DFT results

According to r2SCAN+rVV10, R-3m Ba3As2O8(01-12) on R-3m CaCN2(11-20) has an interfacial work of separation of 1.15 J/m2, a closest atomic contact across the interface of 2.22 Å and a dipole-induced potential shift at the interface of -0.19 eV.